At the r2SCAN+rVV10 level, monoclinic AcAs₂Cu [P2₁/m, #11] shows a shear modulus of 45 GPa and a modulus of elasticity of 115 GPa. According to r²SCAN, Ti2RuAg2 [I4/mmm] has a shear modulus of 39 GPa and a modulus of elasticity of 108 GPa. According to r²SCAN, rhombohedral As₃Ba₂La₅S₄ [R3m, #160] has a shear modulus of 38 GPa and a modulus of elasticity of 95 GPa. According to r²SCAN, rhombohedral Ni₁₀O₉ [R-3m, #166] has a shear modulus of 97 GPa and a modulus of elasticity of 250 GPa. At the r²SCAN level, orthorhombic CoNiSi [Pnma, #62] shows a shear modulus of 94 GPa and a modulus of elasticity of 246 GPa. At the r²SCAN level, CrAlB4 [P6/mmm] shows a shear modulus of 147 GPa and a modulus of elasticity of 351 GPa. At the r²SCAN level, monoclinic AlO₃Rb₃ [P2₁/c, #14] shows a shear modulus of 11 GPa and a modulus of elasticity of 29 GPa. According to r²SCAN, hR24-tungsten triboride [R-3m, #166] has a shear modulus of 254 GPa and a modulus of elasticity of 595 GPa. According to r2SCAN+rVV10, CdIn2GeN4 [Pmn21] has a shear modulus of 63 GPa and a modulus of elasticity of 167 GPa. At the r²SCAN level, orthorhombic Ag₆Au₁₇Ni [Immm, #71] shows a shear modulus of 26 GPa and a modulus of elasticity of 73 GPa. According to r2SCAN+rVV10, AcNbO4 [I41/a] has a shear modulus of 32 GPa and a modulus of elasticity of 88 GPa. According to r²SCAN, monoclinic Na₂Ti₄O₉ (sodium tetratitanate) [C2/m, #12] has a shear modulus of 41 GPa and a modulus of elasticity of 111 GPa. At the r²SCAN level, Ca4NbO4 [I4/mmm] shows a shear modulus of 77 GPa and a modulus of elasticity of 191 GPa. According to r2SCAN+rVV10, Ca2C3 [Pa-3] has a shear modulus of 23 GPa and a modulus of elasticity of 61 GPa. At the r²SCAN level, orthorhombic FeSiY [Pnma, #62] shows a shear modulus of 55 GPa and a modulus of elasticity of 138 GPa. At the r²SCAN level, tetragonal B₂Fe₅Si [I4/mcm, #140] shows a shear modulus of 127 GPa and a modulus of elasticity of 316 GPa. At the r²SCAN level, monoclinic AlCu₂S₃ [Cc, #9] shows a shear modulus of 29 GPa and a modulus of elasticity of 79 GPa. According to r²SCAN, tetragonal Ba₃BrCa₄ClH₁₂ [I4mm, #107] has a shear modulus of 23 GPa and a modulus of elasticity of 56 GPa. According to r²SCAN, rhombohedral ordered W₀.₅Mo₀.₅O₃ [R3, #146] has a shear modulus of 26 GPa and a modulus of elasticity of 63 GPa. According to r2SCAN+U, orthorhombic Ba₄CCu₃O₉ [Imm2, #44] has a shear modulus of 40 GPa and a modulus of elasticity of 105 GPa. According to r²SCAN, cubic AuLaSn [F-43m, #216] has a shear modulus of 30 GPa and a modulus of elasticity of 80 GPa. According to r2SCAN+rVV10, titanium dioxide-II [Pbcn, #60] has a shear modulus of 96 GPa and a modulus of elasticity of 253 GPa. In the lab, TiO2 (phase not stated) shows a Young's modulus of 290 GPa (ceramic). In the lab, TiO2 (rutile, P42/mnm) shows a shear modulus of 115 GPa (isotropic average). According to r2SCAN+D4, tetragonal Nd₇O₈Te₂ [I4mm, #107] has a shear modulus of 24 GPa and a modulus of elasticity of 62 GPa. According to r2SCAN+rVV10, rhombohedral NaPSn [R-3m, #166] has a shear modulus of 27 GPa and a modulus of elasticity of 66 GPa.